We ran r2SCAN+rVV10 on Tl5BrF4 (C2/m) and found that its distance between the nearest thallium and fluorine atoms is 2.46 Å and its distance between the nearest thallium and bromine atoms is 3.15 Å.
We ran r²SCAN on La2Rh2PtSi3 (Amm2) and found that its distance between the nearest rhodium and silicon atoms is 2.42 Å, its distance between the nearest platinum and silicon atoms is 2.47 Å, its Si–Si nearest-neighbor distance is 2.47 Å, its distance between the nearest lanthanum and platinum atoms is 3.16 Å and its distance between the nearest lanthanum and silicon atoms is 3.17 Å.